{"formula": "Ta3Cr", "sg": "P4/mmm", "xc": "DFT-PBEsol", "DOS within ~0.4 eV of EF [states/eV per atom]": 1.153, "isotropic shear modulus μ (Hill approximation) [GPa]": 43.44, "E_VRH [GPa]": 122.2, "c11 [GPa]": 293.8, "c12 [GPa]": 190.1, "c13 [GPa]": 174.5}
{"formula": "WPt12", "sg": "Im-3", "case": "neutral C interstitial, 26-atom cell", "xc": "AM05", "DOS within ~0.4 eV of EF [states/eV per atom]": 0.998}
{"formula": "Sc3Ag3InSe8", "sg": "R-3m", "xc": "r²SCAN+D3(BJ)-ATM", "DOS within ~0.4 eV of EF [states/eV per atom]": 0.418}
{"formula": "La2Ir3Ga", "sg": "R-3m", "xc": "DFT-PBEsol", "DOS within ~0.4 eV of EF [states/eV per atom]": 0.562}
{"formula": "Mg3Y3PtSi2", "sg": "P-62m", "case": "neutral interstitial silicon, 27 atoms per supercell", "xc": "OFR2", "DOS within ~0.4 eV of EF [states/eV per atom]": 0.377}
{"formula": "Sn3Ge7Si2", "sg": "C2", "case": "neutral tin vacancy (next to 3 Ge and 1 Sn), 36 atoms per supercell", "xc": "DFT-PBEsol", "DOS within ~0.4 eV of EF [states/eV per atom]": 0.199}
{"formula": "Ba2TiRuO6", "sg": "Fm-3m", "case": "neutral Ru vacancy, 40-atom cell", "xc": "DFT-PBEsol", "remark": "doubtful: the average over energy may be far from the value at the Fermi level itself, and can even change the other way", "DOS within ~0.4 eV of EF [states/eV per atom]": 0.505}
{"formula": "Ca3TlN", "sg": "Pm-3m", "case": "neutral calcium vacancy, 40 atoms per supercell", "xc": "DFT-r2SCAN", "DOS within ~0.4 eV of EF [states/eV per atom]": 0.627}
{"formula": "Sr2MgAu4Si3", "sg": "P-4m2", "case": "nickel at the silicon position (4-fold site), 1/12 substitution", "xc": "DFT-HSE06", "DOS within ~0.4 eV of EF [states/eV per atom]": 0.356}
{"formula": "ZrTi2Al5", "sg": "I4/mmm", "case": "silicon at the aluminum position (next to 8 Al and 4 Zr), 1/25 substitution", "xc": "vdW-DF-C09", "DOS within ~0.4 eV of EF [states/eV per atom]": 0.526}
{"formula": "Mg3Y3CuGe2", "sg": "P-62m", "case": "neutral hydrogen in an interstitial position, 27 atoms per supercell", "xc": "SCAN+rVV10", "DOS within ~0.4 eV of EF [states/eV per atom]": 0.381}
{"formula": "MgY2Ag5", "sg": "I4/mmm", "xc": "DFT (LDA)", "DOS within ~0.4 eV of EF [states/eV per atom]": 0.552}
{"formula": "Ba2RhPdGa", "sg": "P4/nmm", "case": "neutral gallium vacancy, 30 atoms per supercell", "xc": "DFT (LDA)", "DOS within ~0.4 eV of EF [states/eV per atom]": 0.486}
{"formula": "RuCu3Zn4", "sg": "P4/mmm", "case": "neutral Ru-on-Cu antisite (site 3 of 3), 32-atom cell", "xc": "DFT-r2SCAN", "DOS within ~0.4 eV of EF [states/eV per atom]": 0.369}
{"formula": "Ca2Ag4ZnGa3", "sg": "C222", "case": "indium at the gallium position (4-fold site), 1/9 substitution", "xc": "DFT-PBEsol", "DOS within ~0.4 eV of EF [states/eV per atom]": 0.464}
{"formula": "Ba2Au3Zn4Sn", "sg": "C222", "case": "Cd substituting for Zn (site 2 of 3), 1 in 12", "xc": "DFT-r2SCAN", "DOS within ~0.4 eV of EF [states/eV per atom]": 0.476}
{"formula": "La4Ni3O8", "sg": "I4/mmm", "xc": "DFT-r2SCAN", "DOS within ~0.4 eV of EF [states/eV per atom]": 0.193, "spin polarization near the Fermi level [%]": -31.34, "highest spin magnetic moment among all atomic sites [μB]": 0.740}
{"formula": "RaAs3", "sg": "C2/m", "case": "cesium at the radium position, 1/8 substitution", "xc": "MS0", "DOS within ~0.4 eV of EF [states/eV per atom]": 0.121}
{"formula": "NbSeS", "sg": "Cm", "xc": "DFT (LDA)", "DOS within ~0.4 eV of EF [states/eV per atom]": 0.743}
{"formula": "YScZn6", "sg": "P4/mmm", "case": "neutral Zn vacancy (next to 2 Sc, 4 Y and 8 Zn), 32-atom cell", "xc": "DFT-PBEsol", "DOS within ~0.4 eV of EF [states/eV per atom]": 0.326}
{"formula": "Sc5In4Ga", "sg": "P4/mmm", "case": "neutral antisite indium on the gallium sublattice, 40 atoms per supercell", "xc": "DFT-PBEsol", "DOS within ~0.4 eV of EF [states/eV per atom]": 0.845}
{"formula": "NbRu2Fe", "sg": "Fm-3m", "case": "neutral ruthenium vacancy, 32 atoms per supercell", "xc": "DFT-r2SCAN", "DOS within ~0.4 eV of EF [states/eV per atom]": 0.485, "spin polarization near the Fermi level [%]": -20.33, "total magnetic moment per cell [μB]": 36.19, "highest spin magnetic moment among all atomic sites [μB]": 3.419}
{"formula": "hexagonal Pd2Si", "case": "manganese at the silicon position (site 1 of 2), with 5.56% manganese", "xc": "DFT-r2SCAN", "DOS within ~0.4 eV of EF [states/eV per atom]": 0.254, "spin polarization near the Fermi level [%]": 2.43, "total magnetic moment per cell [μB]": 4.762, "highest spin magnetic moment among all atomic sites [μB]": 4.239}
{"formula": "Pd2Ge", "sg": "I4/mmm", "case": "neutral antisite palladium on the germanium sublattice, 24 atoms per supercell", "xc": "DFT (LDA)", "DOS within ~0.4 eV of EF [states/eV per atom]": 0.384}
{"formula": "Fe3NiN", "sg": "Pm-3m", "xc": "SCAN", "DOS within ~0.4 eV of EF [states/eV per atom]": 0.732, "spin polarization near the Fermi level [%]": -76.82, "highest spin magnetic moment among all atomic sites [μB]": 2.747}
{"formula": "Nb4B7C", "sg": "P-6m2", "xc": "DFT-r2SCAN", "DOS within ~0.4 eV of EF [states/eV per atom]": 0.200}
{"formula": "Pt2S3Te", "sg": "Pm", "xc": "DFT (LDA)", "DOS within ~0.4 eV of EF [states/eV per atom]": 0.221}
{"formula": "Pt6CuSb", "sg": "P4/mmm", "case": "Rh substituting for Pt (next to 4 Cu and 8 Pt), 1 in 24", "xc": "HISS", "DOS within ~0.4 eV of EF [states/eV per atom]": 0.417}
{"formula": "SrMgRh2Ge2", "sg": "P4mm", "case": "neutral antisite rhodium on the magnesium sublattice, 24 atoms per supercell", "xc": "HSE03", "DOS within ~0.4 eV of EF [states/eV per atom]": 0.299}
{"formula": "anti-ThCr2Si2-type La2BiO2", "case": "boron at the oxygen position, with 10% boron", "xc": "DFT-r2SCAN", "DOS within ~0.4 eV of EF [states/eV per atom]": 0.210}
{"formula": "Cu3Au-type Pt3In", "xc": "DFT-r2SCAN", "DOS within ~0.4 eV of EF [states/eV per atom]": 0.681}
{"formula": "Hf2Pd3In", "sg": "P-3m1", "xc": "DFT-HSE06", "DOS within ~0.4 eV of EF [states/eV per atom]": 0.464}